r²SCAN gives Si on As's site at the Al core of the 30° Shockley partial in AlAs in F-43m (Burgers vector 1/6⟨112⟩, line along ⟨110⟩, glide plane (111), core structure: glide set, with its core atoms paired along the line, one defect per 16.1 Å of line) a shortest interatomic distance to Si at the core in charge state +1 of 2.35 Å, a net atomic charge of Si at the dislocation core from Löwdin population analysis, charge state +1 of -0.42 e, a distance of the lowest-energy site from the dislocation core centre, charge state +1 of 2.2 Å and a percentage excess in Voronoi volume, in the pristine core, at its preferred site in charge state +1 of 0.3 %.